compound; space group; case; theory; result
trigonal TiSiC2; P3m1, no. 156; biaxially strained by -2.4% in the (0001) plane; DFT-LDA; volume 11 Å³ per atom
Pd2GeSi; P21/m; +1.5% biaxial strain in the (010) plane; GGA-PBEsol; "DOS within ~0.2 eV of EF 0.274 states/eV per atom; E(ε) − E(0) 1.528 meV/atom; avg. in-plane stress (+ = tension) 1.092 GPa"